formula	case	functional	density of states N(E) averaged over approximately EF ± 0.4 eV [states/eV per atom]	largest atomic spin magnetic moment [μB]	total energy relative to the ferromagnetically initialized calculation [meV per Mn atom]	expt.
L12 MnPt3	(001)-layered antiferromagnetic order	optB88-vdW	0.910	3.728	27.63	MnPt3 (Cu3Au type, Pm-3m): ordered moment 3.6 μB (for Mn, 77 K, neutron diffraction and magnetization)